First-principles data

compound & symmetry & system & theory & result \\
\hline
Ge$_2$Nd$_6$PbS$_{14}$ & #143 & - & r2SCAN meta-GGA & ρ 5.13 g/cm3; energy above the convex hull of competing phases 21 meV per atom \\
CdSnTe2 & R3m & (11-23) surface & r2SCAN+rVV10 & surface energy 0.39 J/m2 \\
Ag$_3$S$_4$Ta & #121 & - & HSE06 hybrid DFT & theoretical E$_g$ (direct) 2.40 eV; theoretical electronic band gap E$_g$ with SOC included 2.02 eV \\
B$_2$PbZr$_2$ & #187 & - & DFT (PBEsol) & weighted surface energy of the Wulff shape 1.87 J/m2; proportion of the equilibrium particle surface occupied by the dominant facet type 42 %; flatness of the Wulff construction 1.14; elongation of the Wulff polyhedron 1; Wulff shape sphericity Ψ 0.95; 5 nm particle formation energy -0.556 eV per atom \\